First-principles data

Crystal, Functional, Minimum adsorbate–surface C–Cu distance [Å], C-H bond length of the adsorbed species [Å], d_C–C of the adsorbed species [Å]
C2H2/Cu(111), rev-vdW-DF2, 2.03, 1.10, 1.38